First-principles data

Within r2SCAN meta-GGA, tetragonal LaCo2B2 (lanthanum cobalt boride) (space group I4/mmm, #139) (+0.8% biaxial strain parallel to (001)) is found to have a density of states within about 0.2 eV of the Fermi level of 0.407 states/eV per atom, an energy relative to the unstrained cell of 1.731 meV/atom and a mean in-plane stress, positive in tension of 2.676 GPa.

Within DFT (PBEsol), rhombohedral intermetallic Fe2Co3Ni3 (space group R-3m, #166) is found to have a density of states within about 0.2 eV of the Fermi level of 1.479 states/eV per atom, a spin polarisation near the Fermi level of -78.50 % and a largest spin moment on one atom of 2.692 μB.

2H-NbTe2 (space group P6_3/mmc, #194) was studied in rVV10, where its density of states within about 0.2 eV of the Fermi level equals 1.084 states/eV per atom, its shear modulus (Hill average) equals 17.21 GPa, its Young's modulus (Hill average) equals 44.72 GPa, its elastic constant C11 equals 87.79 GPa, its elastic constant C12 equals 28.27 GPa and its elastic constant C13 equals 14.57 GPa.

Within DFT (PBEsol), trigonal CSi3 (space group P3m1, #156) (strained +1.8% in shear between [0001] and [1-100]) is found to have a density of states within about 0.2 eV of the Fermi level of 0.251 states/eV per atom, a mean Fermi velocity of 5.726 10⁵ m/s, an energy relative to the unstrained cell of 0.856 meV/atom and a shear stress of 1.076 GPa.

rhombohedral intermetallic IrAl3 (space group R-3m, #166) (-0.8% uniaxial strain parallel to [1-100]) was studied in LAK, where its density of states within about 0.2 eV of the Fermi level equals 0.355 states/eV per atom.

Within DFT-LDA, HfZrNbTe6 (space group P3m1) is found to have a density of states within about 0.2 eV of the Fermi level of 0.499 states/eV per atom.

rhombohedral IrAuZn2Ge2 (iridium gold zinc germanide) (space group R3m, #160) was studied in DFT-LDA, where its density of states within about 0.2 eV of the Fermi level equals 0.397 states/eV per atom.

orthorhombic TaW2MoN4 (tantalum tungsten molybdenum nitride) (space group Amm2, #38) was studied in PW91, where its density of states within about 0.2 eV of the Fermi level equals 0.445 states/eV per atom.

rhombohedral AuAlSbCl (space group R3m, #160) (under 1.5 GPa) was studied in DFT (PBE), where its density of states within about 0.2 eV of the Fermi level equals 0.352 states/eV per atom and its mean Fermi velocity equals 6.846 10⁵ m/s.

Within r2SCAN meta-GGA, hexagonal SiC (space group P6_3/mmc, #194) is found to have a density of states within about 0.2 eV of the Fermi level of 0.076 states/eV per atom and an energy relative to the wurtzite structure of 856.7 meV/atom.

hexagonal intermetallic Au2AlSn (space group P-6m2, #187) ([0001] axis strained by -2.25%, remaining dimensions unchanged) was studied in revPBE, where its density of states within about 0.2 eV of the Fermi level equals 0.292 states/eV per atom, its mean Fermi velocity equals 10.71 10⁵ m/s, its energy relative to the unstrained cell equals 4.215 meV/atom and its uniaxial stress, positive in tension equals -3.317 GPa.

cubic intermetallic PtMg2 (space group Fm-3m, #225) was studied in DFT-LDA, where its density of states within about 0.2 eV of the Fermi level equals 0.295 states/eV per atom and its mean Fermi velocity equals 9.580 10⁵ m/s.